Calculated properties

Crystal	Space group	Functional	Result
LaScCu2Si2	P-3m1	DFT-r2SCAN	modulus of the scandium nuclear quadrupole coupling e²Qq/h 0.471 MHz; highest ν$_{NQR}$(Sc) 0.101 MHz; main component V$_{zz}$ of the EFG tensor at Cu 4.73 ×10²¹ V/m²; η of the EFG at Cu 0.00; modulus of the copper nuclear quadrupole coupling e²Qq/h 25.2 MHz; highest ν$_{NQR}$(Cu) 12.6 MHz
tetragonal FeIn(AsO$_4$)$_2$	I$\bar{4}$m2	r²SCAN+U	formation energy relative to the convex hull 75 meV/atom; density 5.42 g/cc
orthorhombic Ba$_2$CaPt	Pnna	DFT-r2SCAN	DOS at E$_F$ 0.43 per eV per atom
rhombohedral Au$_6$Zn$_8$In	R$\bar{3}$	DFT-r2SCAN	second-order elastic constant C$_{15}$ -6.0 GPa
tetragonal HfTa$_2$Ga$_2$	P4/mbm	DFT-r2SCAN	average Bader volume per Hf atom 15.4 Å³; average Bader volume per Ta atom 18.0 Å³; average Bader volume per Ga atom 17.3 Å³
rhombohedral Sc$_3$N$_2$	R$\bar{3}$m	DFT-r2SCAN	bulk modulus 123 GPa
tetragonal Tl$_2$CaCdCl$_6$	P4mm	r²SCAN+rVV10	electron effective mass m* 0.53 m_0
Ca3Y3ScSe8	R-3m	r²SCAN+rVV10	DOS at E$_F$ 0.27 per eV per atom
ScCoNiSn	F-43m	DFT-r2SCAN	small-sphere absorption in water over the 400–700 nm range 13 μm²/μm³; small-sphere absorption in water over the 700–1350 nm range 2.6 μm²/μm³
monoclinic Bi$_2$InS$_4$Cl	C2/m	r²SCAN+rVV10	second-order elastic constant C$_{46}$ 2.9 GPa
orthorhombic GdFe$_5$P$_3$	Pnma	DFT-r2SCAN	partial DOS of Gd 5d states at E$_F$ per eV and Gd atom 0.29; partial DOS of Gd 4f states at E$_F$ per eV and Gd atom 0.052; partial DOS of Fe 3d states at E$_F$ per eV and Fe atom 0.63; partial DOS of P 3p states at E$_F$ per eV and P atom 0.15
Sr2AuAl6Si4	R-3m	DFT-r2SCAN	partial DOS of Sr 4d states at E$_F$ per eV and Sr atom 0.086; partial DOS of Au 5d states at E$_F$ per eV and Au atom 0.030; partial DOS of Al 3p states at E$_F$ per eV and Al atom 0.093; partial DOS of Si 3p states at E$_F$ per eV and Si atom 0.17
monoclinic K$_2$Cd$_2$TeO$_6$	C2/m	DFT-r2SCAN	avg. Bader charge (K) 0.86 e; avg. Bader charge (Cd) 1.28 e; avg. Bader charge (Te) 3.32 e; avg. Bader charge (O) -1.27 e
In2Nb6VCl18	R-3	r²SCAN+U	hole effective mass in the ab plane 0.97 m_0; hole effective mass along [001] 0.55 m_0
rhombohedral CeOsP$_2$	R$\bar{3}$m	DFT-r2SCAN	avg. Bader charge (Ce) 1.58 e; avg. Bader charge (Os) -0.10 e; avg. Bader charge (P) -0.74 e
Ba4Ag3Zn	Pmm2	DFT-r2SCAN	DOS at E$_F$ 0.79 per eV per atom